A neutral Ga vacancy (site 2 of 5) in Au4Ga7Al in Amm2 (24-atom cell) was studied in PBEsol, where its mean density of states in a window of roughly ±0.4 eV centred on EF equals 0.359 states/eV per atom.

Li4MgHg3 in Im-3m was studied in r2SCAN, where its mean density of states in a window of roughly ±0.4 eV centred on EF equals 0.319 states/eV per atom, its shear modulus (VRH average) equals 17.08 GPa, its Young's modulus (Voigt–Reuss–Hill average) equals 44.10 GPa, its enthalpy of mixing ΔH_mix from the Pm-3m end members LiHg and LiMg equals -10.16 meV per atom, its Poisson's ratio (Voigt–Reuss–Hill average) equals 0.291 and its longitudinal sound speed in the polycrystalline material equals 2.764 km/s.

Within optB88-vdW, germanium on the antimony site in NiAs-type nickel antimonide (1 out of 16) is found to have a mean density of states in a window of roughly ±0.4 eV centred on EF of 0.542 states/eV per atom.

aluminum antimonide (AlSb) in Cmcm was studied in r2SCAN, where its mean density of states in a window of roughly ±0.4 eV centred on EF equals 0.330 states/eV per atom.

Within r2SCAN, B substituting for C in Ti2C in Fd-3m (25% B) is found to have a mean density of states in a window of roughly ±0.4 eV centred on EF of 0.574 states/eV per atom.

Ge2SiC in P-4m2 was studied in r2SCAN, where its mean density of states in a window of roughly ±0.4 eV centred on EF equals 0.055 states/eV per atom.

Iron on the nickel site in BaNiS2 in P4/nmm (dopant: Fe, 12.5%) was studied in PBEsol, where its mean density of states in a window of roughly ±0.4 eV centred on EF equals 0.526 states/eV per atom, its spin polarization near EF equals -1.63 %, its total magnetic moment per cell equals 1.211 μB and its maximum local spin moment equals 2.135 μB.

Within r2SCAN, a neutral carbon vacancy in CrCS in Pmn21 (24 atoms per supercell) is found to have a mean density of states in a window of roughly ±0.4 eV centred on EF of 0.614 states/eV per atom.

Within PBE+D3, a neutral Zn vacancy in Cu2ZnPbS4 in I-4 (32-atom cell) is found to have a mean density of states in a window of roughly ±0.4 eV centred on EF of 0.396 states/eV per atom.

Within revPBE, hafnium on the zirconium site in ZrWC2 in P-6m2 (dopant: Hf, 25%) is found to have a mean density of states in a window of roughly ±0.4 eV centred on EF of 0.569 states/eV per atom.

Within optB88-vdW, gallium on the zinc site in ZnSiSb2 in R3m (1 out of 7) is found to have a mean density of states in a window of roughly ±0.4 eV centred on EF of 0.216 states/eV per atom.

A neutral Co-on-Ni antisite in CoNiSi4 in R-3m (24-atom cell) was studied in RPBE, where its mean density of states in a window of roughly ±0.4 eV centred on EF equals 0.225 states/eV per atom.